rev-vdW-DF2 gives TlSbO₃ (space group R3̄) a density ρ of 6.87 g cm⁻³ and a ΔE vs. competing phases of -87 meV/atom.
r2SCAN predicts that KAg₂AsO₄ (space group I4̄2m) has a density ρ of 5.35 g cm⁻³, a ΔE vs. competing phases of -12 meV/atom and a cohesive energy (E_coh) of 3.75 eV/atom.
r2SCAN gives MgZr2N (space group R-3m) a density ρ of 5.08 g cm⁻³, a ΔE vs. competing phases of 62 meV/atom, a cohesive energy (E_coh) of 5.44 eV/atom and a density of states at the Fermi level of 0.67 per eV per atom.
r2SCAN gives greenockite (CdS) a density ρ of 4.72 g cm⁻³, a ΔE vs. competing phases of -416 meV/atom and a cohesive energy (E_coh) of 2.82 eV/atom. Experimentally, it has a density of 4.82 g/cm³ (300 K) and a cohesive energy of 132 kcal/mol.
r²SCAN+rVV10 gives Al₄SiO₈ (space group P1̄) a density ρ of 3.15 g cm⁻³, a ΔE vs. competing phases of 39 meV/atom and a cohesive energy (E_coh) of 6.54 eV/atom. Experiment gives Al4SiO8 (2:1 mullite, Pbam) a density of 3.125 g/cm³ (298 K, X-ray diffraction).
r²SCAN+rVV10 gives the yttrium palladium selenide Y₂PdSe (space group R3̄m) a density ρ of 6.26 g cm⁻³, a ΔE vs. competing phases of 93 meV/atom, a cohesive energy (E_coh) of 5.35 eV/atom and a density of states at the Fermi level of 0.68 per eV per atom.
r2SCAN predicts that intermetallic CaFe₄Al₈ (space group I4/mmm) has a density ρ of 4.13 g cm⁻³, a ΔE vs. competing phases of -25 meV/atom, a cohesive energy (E_coh) of 4.11 eV/atom and a density of states at the Fermi level of 0.46 per eV per atom.
r2SCAN gives LaSc4Ag5 (space group P4/mmm) a density ρ of 6.72 g cm⁻³, a ΔE vs. competing phases of 10 meV/atom, a cohesive energy (E_coh) of 3.70 eV/atom and a density of states at the Fermi level of 0.71 per eV per atom.
r2SCAN gives intermetallic Co₃Pd₈ (space group C2/m) a density ρ of 11.02 g cm⁻³, a ΔE vs. competing phases of 27 meV/atom, a cohesive energy (E_coh) of 4.27 eV/atom and a density of states at the Fermi level of 0.76 per eV per atom.
r2SCAN gives the nickel rhodium oxide NiRh₃O₆ (space group P2/m) a density ρ of 7.21 g cm⁻³, a ΔE vs. competing phases of 62 meV/atom, a cohesive energy (E_coh) of 4.71 eV/atom and a density of states at the Fermi level of 0.33 per eV per atom.
r2SCAN predicts that CaSO3 (space group Pnma) has a density ρ of 2.88 g cm⁻³, a ΔE vs. competing phases of 127 meV/atom and a cohesive energy (E_coh) of 4.98 eV/atom.
r2SCAN gives the copper indium sulfide CuIn₅S₈ (space group P4̄2m) a density ρ of 4.26 g cm⁻³, a ΔE vs. competing phases of 38 meV/atom and a cohesive energy (E_coh) of 3.52 eV/atom. As measured, Cu0.5In2.5S4 (alloy, spinel, Fd-3m) has a density of 4.85 g/cm³ (X-ray density).